HSE06 run on hexagonal O2Si [P6322, no. 182], uniaxial [0001] strain of -2.4%, laterally clamped finished: mean distance to the closest neighbouring atom = 1.594 angstrom, shortest O–neighbor distance in the first coordination shell = 1.584 angstrom, distance from oxygen to the furthest atom in its first coordination sphere = 1.605 angstrom
PET-OMat-S (machine-learned potential) run on tetragonal ReW8 [I4/mmm, no. 139], at the lattice parameters of Nb8Re finished: C44 = 99.66 GPa, polycrystalline Poisson's ratio ν (Hill average) = 0.280, longitudinal wave velocity of the polycrystalline aggregate = 4.446 km s⁻¹, S-wave velocity of the polycrystalline material = 2.458 km s⁻¹, Debye temperature from elastic wave velocities = 311.9 K